Task: estimate the rev-vdW-DF2 result for the band of the Si-O stretch of OH bonded to Si (mixed with the bend of OH bonded to Si; motion of the slab's own bonds; the higher in wavenumber of 2 such; 2 modes per cell) at the reacting site after the step O-SiMe3* + AlMe2(OiPr) → O-AlMe(OiPr)* + SiMe4 (earlier: SiMe3(NMe2) binds at O-H and loses NMe2 as HNMe2) on (101)-oriented alpha-cristobalite SiO2 with 4.9 Q3 Si-OH surface sites per nm² (1.6 nm² cell) (remark: not checked against measurements; the product may have lower forms).
Answer: infrared intensity (per cell, field normal to the surface) 86 km/mol